compound  system  theory  remark  result
substitutional Mo at the Si site 0.6 Å below the Co/Si-terminated CoSi(100) surface  -  rev-vdW-DF2  this method missed its lab check on pure metals; the clean slab may be magnetic  formation energy of substitutional Mo on the Si site (referenced to the elemental solids) 1.57 eV
N on O's site in amorphous In-Ga-Zn oxide (In:Ga:Zn = 3:2:1)  at an O site originally bonded to Ga at 1.85 Å, Ga at 1.97 Å, In at 2.25 Å, In at 2.63 Å  hybrid DFT (HSE06)  a learned potential made the glass; not checked against measurements, and a related check on crystals missed; one site in one model; includes a lasting rearrangement of the glass  (−/+) charge transition level above the VBM 1.22 eV
the gas-phase dissociative electron attachment e⁻ + Mn(EtCp)2 → Mn(EtCp) + EtCp⁻  -  PBE0-D3(BJ)//ωB97X-D3(BJ)  not checked against measurements; a ground state's spin is unsure  minimum energy thermochemically required for the reaction at 0 K 0.94 eV
titanium cluster (n = 3) on a graphene support  lowest form found, unreacted with the surface  r2SCAN+rVV10  this method missed its lab check  binding energy per atom relative to isolated adatoms (positive = bound) 1.12 eV; E_(N−1) + E1 − EN (adsorbed clusters and isolated adatom) 1.86 eV; formation energy per atom relative to the bulk metal 2.28 eV; per-atom atomisation energy of the adsorbed cluster into gas-phase atoms, leaving the clean slab 2.59 eV
amorphous Al₂O₃ with a surface OH density of 7.2 nm⁻²  surface Al atom (bonded to 6 O; 3.5 Å below the adsorbate-free surface's top heavy atom) beside intact adsorbed CH2, coverage 0.90 per nm²  HSE06 ΔSCF on r2SCAN+rVV10 geometries  one small patch, and a learned potential made the glass; the surface is metastable, as it has a lower form; its calibration, in a metal, may not carry over; at best metastable, as a reacted form is lower; a bond of the surface opens  Al 2p3/2 BE (vs. E_vac of the adsorbate-free surface, one-point calibration to experiment) 79.14 eV
gallium monoarsenide (GaAs)  N at an interstitial site, in the growth that favours it most, with chemical potentials relative to the elements of -1.03 eV for N  r2SCAN with HSE06 band edges  a lower state may be missing; not checked against measurements  energy of formation for net charge +1 with the electron chemical potential at the VBM 3.88 eV; energy of formation for net charge -1 with the electron chemical potential at the VBM 4.80 eV; energy of formation for net charge -3 with the electron chemical potential at the VBM 8.39 eV
adsorbate-free W(110)  one impact of a neutral 50 eV Ar atom, incident along the normal, aimed at a point 0.1 Å from the highest W atom, on a line that passes 0.10 Å from W at the top and 1.48 Å from W 2.1 Å below the top, slab at 0 K, depths below the host's highest atom, negative above it  r2SCAN molecular dynamics  one trajectory, not a mean  projectile depth after 0.8 fs -4.27 Å; projectile depth after 5 fs -3.62 Å; projectile depth after 9.2 fs -2.97 Å; projectile depth after 13.4 fs -2.32 Å; projectile depth after 17.7 fs -1.68 Å; projectile depth after 21.8 fs -1.28 Å
the reaction CCCCC* → CCC* + C2* on Si-terminated MnP-type RhSi(011) (axes b < a < c)  -  harmonic transition-state theory on rev-vdW-DF2  this method missed its lab check on barriers; a much lower path may exist  log10(kf/s⁻¹) at 200 °C -5.3; log10(kf/s⁻¹) at 300 °C -2.2; log10(kf/s⁻¹) at 400 °C 0.1; log₁₀(k_−1/s⁻¹), reverse step, per site with θ = 1 for each reacting adsorbate, T = 300 °C 4.3
double sulfur vacancy on neighbouring sites of one atomic plane in unsupported monolayer GaS  -  hybrid DFT (HSE06)  such sites, shapes and spins missed their lab check  N_↑ − N_↓ (q = +2) 0.0 μ_B; N_↑ − N_↓ (q = +1) 1 μ_B; N_↑ − N_↓ (q = 0) 0.0 μ_B; N_↑ − N_↓ (q = -1) 1 μ_B; N_↑ − N_↓ (q = -2) 0.0 μ_B
w-Al₀.₆₇Sc₀.₃₃N:La with La at 16.7% of cation sites  (0001) film at -3% biaxial strain, one quasi-random Al24Sc16La8N48 cell, uniform polarization reversal through the layered hexagonal structure  HSE06 on r2SCAN+rVV10 geometries  -  calculated bandgap energy (at the transition state) 2.9 eV
an O vacancy near the interface of amorphous Al2O3 on β-Ga2O3(-201)  1.1 Å into the β-Ga2O3 from interface 1  hybrid DFT (HSE06)  one site in one model; shallow levels aren't counted  stable charge with the Fermi level at the VBM of β-Ga2O3 2 e; stable charge with the Fermi level at the CBM of β-Ga2O3 0.00 e
low-density a-InGaZnO₄ model with ρ = 4.75 g·cm⁻³  O atom (bonded to 3 In; 3.84 Å from the defect) at interstitial H (charge +1; as a hydroxyl; nearest metals Ga at 2.6 Å, In at 2.8 Å, Ga at 2.9 Å, Zn at 3.0 Å and Zn at 3.4 Å)  DFT (r2SCAN)  not checked against measurements; a learned potential made the glass; without the cell's charged background, about 0.2 eV higher per unit of positive charge; with the core hole its sign may differ  initial-state oxygen 1s core-electron binding energy minus its mean value in the film without defects -0.07 eV; ΔEB(O 1s, initial state) with respect to the same site in the defect-free cell 0.24 eV